We ran PBEsol on interstitial P in beta-Ga2O3 (space group C2/m) (charge +5) and found that its distance from P to O (the nearest O) is 1.54 Å and its distance from P to O (the 2nd to 4th nearest O) is 1.57 Å.